Simulation summary

O-deficient site (V_O) with added S close to the a-SiO2/a-InGaZnO4 interface, 0.3 Å into the amorphous SiO2 from interface 1; HSE06 hybrid DFT (remark: one site in one model; one charge is only metastable; the passivant doesn't stay bonded at the defect; includes a wider rearrangement of the stack; an unsure charge correction; its depth differs with its charge; this method missed its lab check); transition level above valence band of amorphous InGaZnO4 (+6/+5) -0.20 eV